| Crystal | Space group | Functional | Volume [A^3/atom] |
|---|---|---|---|
| monoclinic Ca1 O8 V3 | C2/m | HSE06 | 13 |
| CuAlTe2 | I-42d | r²SCAN | 27 |
| LaTa2NbN6 | P21/c | r²SCAN+rVV10 | 13 |
| NbIn5Al | Pmm2 | r²SCAN | 24 |